Computed values

Within DFT (r2SCAN), Hf2Ti5N7 (C2/m) (C2/m order with 52% unlike pairs) is found to have a V/N of 10 Å^3/atom.
alpha-CuAlCl₄ (+4.5% shear strain between [001] and [110]) was studied in DFT-PBEsol (remark: without LO-TO splitting), where its top zone-centre optical mode equals 500 cm-1.
YGa₂N₃ (Cm) (at 7.5 GPa) was studied in PET-OMAD-S (machine-learned potential), where its V/N equals 13 Å^3/atom.
Within SevenNet-l3i5+D3(BJ) (machine-learned potential), SrCaZr₂O₆ (P4/mmm) is found to have a V/N of 14 Å^3/atom.
Cu2SSe (P4mm) was studied in DFT (r2SCAN), where its density of states N(E) averaged over approximately EF ± 0.2 eV equals 0.729 states/eV per atom and its mean Fermi velocity ⟨vF⟩ equals 4.068 10⁵ m/s.
Within DFT-PBE, Au2NiSn (C2/m) (at 0.5 GPa) (remark: doubtful: it relaxed to a cell whose proportions differ from the given one's by over 8%) is found to have a density of states N(E) averaged over approximately EF ± 0.2 eV of 0.726 states/eV per atom and a mean Fermi velocity ⟨vF⟩ of 4.417 10⁵ m/s.
InAlO₃ (R3c) (+0.5% biaxial strain in the (10-10) plane) was studied in GW (G₀W₀@PBEsol), where its calculated Eg^dir equals 3.809 eV.
3R-MoSSe (R3m) (+2% uniaxial strain along [11-20]) was studied in rev-vdW-DF2, where its V/N equals 20 Å^3/atom.
Within PBE+D3(BJ), WMoS3Se (P3m1) (-1.5% biaxial strain in the (0001) plane) is found to have a calculated Eg^dir of 1.854 eV.
PdSe₂ (P6₃/mmc) was studied in vdW-DF-C09, where its ΔHf equals 0.0 eV atom⁻¹.
W2MoTaSe8 (P3m1) (at 4 GPa) was studied in DFT (LDA), where its density of states N(E) averaged over approximately EF ± 0.4 eV equals 0.200 states/eV per atom.
Co₃SiO₅ (Pmn2₁) was studied in PBE+U, where its largest local magnetic moment (spin contribution) equals 2.710 μB.
A sheet of B2PN (-1.5% biaxial strain in its plane) was studied in AM05, where its min. optical phonon freq. at Γ (imag. as negative) equals -54.84 cm-1.
Within PET-MAD-S 1.6 (machine-learned potential), AgGeF₆ (P1̄) is found to have a V/N of 13 Å^3/atom.
Within DFT (r2SCAN), Ba₂Ni₅Ge₄ (C2/m) (+1.6% biaxial strain in the (010) plane, other dimensions held) is found to have a nearest-neighbor distance averaged over all atoms of 2.522 Å, a d_min(Ba–first shell) of 3.402 Å and a longest Ba–X distance (X = first-shell neighbor) of 4.120 Å.
When BiFeO3 (perovskite) is measured, the saturation moment per atom is 0.01 μB (in a saturating field, 5 K, weak ferromagnetism of canted antiferromagnet, epitaxial film, SQUID magnetometry). alpha-BiFeO₃ (+2.25% biaxial strain in the (0001) plane) was studied in hybrid DFT (HSE06), where its magnetic moment per atom equals 0.0 μB/atom.
Zr₅C₂N₃ (I4/mmm) was studied in MACE-MPA-0 (machine-learned potential), where its elastic stiffness c44 equals 145.6 GPa.
HfMoN₂F₂ (P4̄m2) was studied in DFT-PBEsol, where its magnetic moment per atom equals 0.3 μB/atom.
Within MACE-MPA-0 (machine-learned potential), B2 FeRh (Pm3̄m) is found to have a bulk modulus of 198 GPa.
KCd4La (F-43m) was studied in PET-MAD-S 1.6 (machine-learned potential), where its bulk modulus equals 40 GPa.
Within LAK, VTiC₂ (R3̄m) is found to have a V/N of 10 Å^3/atom.
Within DFT-PBEsol, HfSiC₂ (Cm) (+6.75% shear strain between [010] and [100]) is found to have a harmonic average of the effective mass of holes over crystal directions of 1.517 m_e, an E(ε) − E(0) of 8.963 meV per atom and a tangential stress of 3.253 GPa.
A sheet of Ge2PBr (-2% biaxial strain in its plane) was studied in DFT (LDA), where its E(ε) − E(0) equals 5.382 meV per atom and its average in-plane stress (tensile positive) equals -2.223 N/m.
Within DFT-PBEsol, Zr₂AlN MAX phase is found to have a mass density of 5.770 g cm⁻³, a nearest-neighbor distance averaged over all atoms of 2.428 Å, a lattice constant a of 3.222 Å, a unit cell dimension c of 14.31 Å and a ⟨dNN⟩ (Zr site, 3-fold coordination) of 2.248 Å.